* SrSnP (P4/nmm): DFT-PBEsol bulk elastic modulus 46 GPa
* In₃PAsSb (Imm2): PET-MAD-S 1.6+D3(BJ) (machine-learned potential) bulk elastic modulus 56 GPa